Calculated properties

Compound, Space group, Case, Functional, Result
trigonal Cu₂Ni, "P3̄m1, #164", -, r²SCAN, density 9.304 g/cm³; mean distance to the nearest neighbour 2.490 Å; lattice constant a 2.496 Å; lattice constant c 6.148 Å; mean distance from the Cu site to its 12 nearest neighbours 2.504 Å
tetragonal Sr₂Sc₂O₅, "P4/mmm, #123", in the Sr₂Lu₂O₅ lattice, MS2, mean electron effective mass 0.79 m_e